Simulation summary

bare GaN(10-10), ordered monolayer of the phosphonic acid C6H2F5O3P (R-PO(OH)2 → RPO3H* + H*, R = pentafluorophenyl, H* on a surface anion), 4.06 molecules per nm², 2 per cell by rev-vdW-DF2 (remark: this kind of calculation missed its lab check; such tilts were far too large; protons moved, so the layer isn't quite the equation's product) → mean tilt of the tails from the surface normal 22.5 degrees
clean (110) facet of NiAl, ordered monolayer of the carboxylic acid C7H6O2 (R-COOH → RCOO* + ½ H2, R = phenyl), 3.46 molecules per square nanometre, with 2 in the computational cell by rev-vdW-DF2 (remark: this kind of calculation missed its lab check; such tilts were far too large) → mean tilt of the tails from the surface normal 4 degrees
bare β-Ga2O3(010), ordered monolayer of the phosphonic acid C8H19O3P (R-PO(OH)2 → RPO3H* + H*, R = octyl, H* on a surface anion), 4.37 molecules per nm², 3 per cell by rev-vdW-DF2 (remark: this kind of calculation missed its lab check; such tilts were far too large; protons moved, so the layer isn't quite the equation's product) → mean tilt of the tails from the surface normal 36 degrees
unmodified rhenium (0001), ordered monolayer of the thiol C6H6S (R-SH → RS* + ½ H2, R = phenyl), 5.08 molecules per square nanometre, with 2 in the computational cell by rev-vdW-DF2 (remark: this kind of calculation missed its lab check; such tilts were far too large) → mean tilt of the tails from the surface normal 2.5 degrees